First-principles data

Ag (111) on YF3 (111) | r2SCAN+rVV10 | film–substrate separation: 2.18 Å
BiGeTe3 [P-31m], (0001) surface | r2SCAN+rVV10 | VBM depth below vacuum: 5.25 eV